Calculated properties

4H-SiC (P6_3mc, #186), Sc_{Si}–C_{i} pair, at the k site of Si, total magnetic moment 0 μ_B for q = +3 and 1 μ_B for q = +2 by HSE06 (remark: the same atoms are lower as another defect; one charge is never the lowest (negative U); an unsure charge correction) -> trap level E_t − E_v (3+/2+) 0.28 eV, trap depth E_c − E_t (3+/2+) 2.86 eV
AlN, Li_{Al}–Mg_{Al} pair, charge 0, spin 3/2, about Cs symmetry, nucleus: N with 3 Al at 1.86 to 1.87 Å and 1 Li at 2.03 Å, 3.08 Å from the atom with the most spin by HSE06 -> ¹⁴N A-tensor eigenvalue of smallest magnitude 3.05 MHz, ¹⁴N HFC principal value A_ii (second largest in magnitude) 3.43 MHz, ¹⁴N HFC tensor principal value of greatest magnitude 10.7 MHz, core spin-polarisation contribution to the ¹⁴N Fermi contact term -3.30 MHz
alpha-quartz SiO2 (P3_221, #154), Zr_{Si}–Li_{i} pair, net magnetization 1 μB (q = 0), 0 μB (q = -1) by HSE06 (remark: a lower electronic state was found; one vibration describes it poorly; such values missed their lab check) -> mean number of phonons emitted (Huang–Rhys factor) on relaxing in charge state 0 from the charge -1 geometry 60, effective phonon energy ħΩ in charge state 0, along the 0/-1 configuration coordinate 57 meV, mean number of phonons emitted (Huang–Rhys factor) on relaxing in charge state -1 from the charge 0 geometry 56, effective phonon energy ħΩ in charge state -1, along the 0/-1 configuration coordinate 41 meV, emission linewidth at 0 K for hole capture by the -1 charge state 0.54 eV
sapphire (Al2O3), F_{O}–F_{O} pair, charge +1, spin 1/2, about C2 symmetry, nucleus: O with 4 Al at 1.86 to 1.99 Å, 1.99 Å from the atom with the most spin by r2SCAN on HSE06 geometries (remark: this charge is never the stable one) -> ¹⁷O nuclear quadrupole coupling e²Qq/h 2.05 MHz, local spin population from Voronoi analysis 0.099 electrons
CuAu-I ordered In0.5Ga0.5As, point defect Cd_{Ga}, In and Ga in alternate (001) planes (the real alloy is mostly random), charge -1, atom: In with 4 As at 2.59 to 2.64 Å, 4.2 Å from the defect by PBEsol ΔSCF on r2SCAN geometries (remark: such values missed their lab check, which had only other elements; one k-point can split like atoms by about 0.3 eV) -> In 3d core-level binding energy shift from the defect-free crystal -0.24 eV
gas-phase dissociative electron attachment e⁻ + BMe2(SiMe3) → BMe(SiMe3) + CH3⁻ by CCSD(T)//ωB97X-D3(BJ) (remark: not checked against measurements) -> thermodynamic threshold (T = 0 K) 4.16 eV
Si0.5Ge0.5(100)-(2×1), with one H on each dimer atom, band of the umbrella of CH3 bonded to N (3 modes per cell) at the reacting site after the step Si-H* + Hf(NEtMe)4 → Si-Hf(NEtMe)3* + HNEtMe, 1.2 nm² cell by r2SCAN+rVV10 (remark: one random arrangement of the alloy; the product may have lower forms) -> ω_harm (lowest mode of the band) 1433 cm^-1, max. harmonic freq. in the band 1442 cm^-1
N dangling bond (backed by three Ga) near the interface of HfO2 on GaN(0001), 1.2 Å into the GaN from interface 2, the N face, (000-1), of GaN against HfO2, total charge 0, reaction: N• + H2 → N-H + H by HSE06 (remark: one path at one site in one model; the released atom ends up bonded, not free; not checked against measurements) -> initial-state energy relative to the isolated neutral dangling bond and gas-phase H2 0.99 eV, energy of the transition state with respect to the neutral dangling bond plus free H2 1.21 eV
bare monoclinic ZrO2(-111) substrate, ordered monolayer of the amine C6H7N (R-NH2 → RNH2*, R = phenyl), coverage 4.51 molecules nm⁻², 2 per surface cell by optB88-vdW on rev-vdW-DF2 geometries (remark: not checked against measurements) -> energy of reaction per attached molecule starting from the unfunctionalised substrate and the gas (negative if downhill) -1.40 eV
Pca2₁ HfO2 with 6.25% Sc on cation sites, compensated by vacancies on 1.56% of O sites, (001) film with ε_xx = ε_yy = -2% in the film plane, one Hf30Sc2O63 SQS supercell, all polar units switched together via the tetragonal phase by r2SCAN (remark: not checked against measurements) -> ΔE_sw (switching barrier) 68.4 meV per formula unit, end-point energy difference of the switching path (final minus initial) at fixed dopant arrangement 6.5 meV per formula unit, half of the polarisation reversal 2P_s along the c-axis 54.7 μC/cm²
CoSi (P213), Br migration by the interstitial mechanism, on the way Br takes a site of Co and pushes that atom out, under 1 bar of Br2, as if the solution stayed dilute and no compound formed by PBEsol + harmonic transition-state theory on rescaled r2SCAN geometries and vibrations (remark: not checked against measurements; the small cell strains the interstitial, raising its energy; the small cell strains the saddle, raising its energy; one saddle of the network is mostly a move of host atoms, with an assumed prefactor; an unconverged hop may be higher) -> log10 P (permeability in atoms/m/s, T = 100 °C) -135.1, log10 P (permeability in atoms/m/s, T = 400 °C) -67.4, log10 P (permeability in atoms/m/s, T = 800 °C) -36.0
amorphous Ga-Zn-O with Ga:Zn = 1:5, O atom (bonded to 4 Zn; 3.73 Å from the defect) at an O vacancy holding one H (charge +1; as H on metal; the missing O was bonded to 4 Zn; nearest metals Zn at 1.8 Å, Zn at 1.9 Å, Zn at 2.6 Å, Zn at 2.7 Å and Zn at 3.1 Å) by r2SCAN (remark: such values missed their lab check; a learned potential made the glass) -> C_Q(¹⁷O) -2.52 MHz, η_Q 0.46